Formula, Symmetry, Method, Mean atomic volume [Å3/atom]
C42H24N4, P-1, r2SCAN+rVV10, 10.0
AcPu2N4, Fd-3m, r2SCAN, 17.7
monoclinic Cd2 Cu1 F8, C2/m, r2SCAN, 12.3
orthorhombic Bi1 Ca1 Ge1, Cmcm, r2SCAN+rVV10, 26.9
tetragonal P3 Rh4 Sr1, P4/mmm, r2SCAN, 16.6
monoclinic Ag2 Ba1 Se2 Si1 Te2, C2, r2SCAN+rVV10, 28.5
orthorhombic Al1 Ni2 Y6, Immm, r2SCAN, 25.1
CrMnBeAl, F-43m, r2SCAN, 12.0
cubic Ca1 Ni1 Si1, P213, r2SCAN, 18.9
monoclinic Ag2 Bi2 Ca1, P21/m, r2SCAN+rVV10, 27.0
hexagonal Au1 Ti1 Zn4, P6/mmm, r2SCAN, 15.0
Fe9Ti7O24, P1, r2SCAN+U, 10.5
Zr2Nb3Ge4, P21/c, r2SCAN, 17.6
Tl2Cu2HfS4, C2/m, r2SCAN, 21.1
cubic Mg1 Pt1 Ru1 Sc1, F-43m, r2SCAN, 15.9
monoclinic Cr1 Cu1 F5, C2/m, r2SCAN+U, 12.8